RbNaCO$_{3}$ in P3m1, under uniaxial strain of -1.5% in the [0001] direction by DFT (PBEsol) → mean strain normal to the load axis 0.257 %
ScTaSbP in P$\bar{6}$m2, under uniaxial strain of +1.2% in the [0001] direction by DFT (PBEsol) → mean strain normal to the load axis -0.479 %
Ga3Al2Sb5 in R3m, +1.5% uniaxial strain along [11-20] by DFT (PBE) → mean strain normal to the load axis -0.342 %
In$_{3}$AlP$_{2}$As$_{2}$ in R3m, under uniaxial strain of -1.5% in the [1$\bar{1}$00] direction by DFT (PBE) → mean strain normal to the load axis 0.395 %
TiVCN in P4/mmm, +2% uniaxial strain along [001] by DFT (PBEsol) → mean strain normal to the load axis -0.306 %
Ga$_{3}$PSb$_{2}$ in P3m1, under uniaxial strain of +2% in the [11$\bar{2}$0] direction by DFT (PBEsol) → mean strain normal to the load axis -0.494 %
Ga$_{2}$AlN$_{3}$ in P3m1, under uniaxial strain of +1.5% in the [11$\bar{2}$0] direction by DFT-LDA → mean strain normal to the load axis -0.387 %
HfZrO4 in P-4m2, +1.6% uniaxial strain along [110] by DFT (PBEsol) → mean strain normal to the load axis -0.299 %
1T-HfS$_{2}$ in P$\bar{3}$m1, under uniaxial strain of +2% in the [1$\bar{1}$00] direction by PBE+D3(BJ) → mean strain normal to the load axis -0.333 %
Zr$_{3}$Mn$_{8}$Si in P3m1, under uniaxial strain of +1.2% in the [0001] direction by DFT (PBEsol) → mean strain normal to the load axis -0.401 %
Cd$_{6}$S$_{3}$SeTe$_{2}$ in P3m1, under uniaxial strain of -0.75% in the [11$\bar{2}$0] direction by DFT (PBEsol) → mean strain normal to the load axis 0.283 %
LaAlO$_{3}$ in I4/mcm, under uniaxial strain of +3% in the [001] direction by DFT (PBE) → mean strain normal to the load axis -0.820 %
Zn$_{8}$S$_{5}$Se$_{3}$ in P3m1, under uniaxial strain of +1% in the [1$\bar{1}$00] direction by DFT (r2SCAN) → mean strain normal to the load axis -0.271 %
WMo$_{3}$O$_{8}$ in P$\bar{6}$m2, under uniaxial strain of -1% in the [1$\bar{1}$00] direction by rev-vdW-DF2 → mean strain normal to the load axis 0.267 %
CSiO$_{4}$ in I4$_{1}$md, under uniaxial strain of +2.4% in the [110] direction by DFT (r2SCAN) → mean strain normal to the load axis -0.936 %
MgCr$_{4}$S$_{8}$ in R3m, under uniaxial strain of +4.5% in the [11$\bar{2}$0] direction by DFT (PBE) → mean strain normal to the load axis -1.277 %
cadmoselite (CdSe), under uniaxial strain of +1.5% in the [11$\bar{2}$0] direction by DFT-LDA → mean strain normal to the load axis -0.559 %
Zn$_{2}$SSe in R3m, under uniaxial strain of +0.8% in the [0001] direction by DFT (PBEsol) → mean strain normal to the load axis -0.201 %
NiCu$_{2}$Zn in P4/mmm, under uniaxial strain of -3% in the [001] direction by DFT (PBE) → mean strain normal to the load axis 1.204 %
MnCoPd3Ni3 in P4mm, +1% uniaxial strain along [001] by DFT (PBE) → mean strain normal to the load axis -0.369 %
ZnHgSSe in R3m, under uniaxial strain of +2% in the [11$\bar{2}$0] direction by DFT (PBEsol) → mean strain normal to the load axis -0.682 %
HfZr$_{2}$TiO$_{8}$ in I$\bar{4}$2m, under uniaxial strain of +1.6% in the [001] direction by DFT (PBE) → mean strain normal to the load axis -0.257 %
ZnSiSb$_{2}$ in P3m1, under uniaxial strain of +3.6% in the [0001] direction by DFT (PBE) → mean strain normal to the load axis -0.626 %
NbAsO$_{5}$ in P4/nmm, under uniaxial strain of +2% in the [110] direction by DFT (PBE) → mean strain normal to the load axis -0.788 %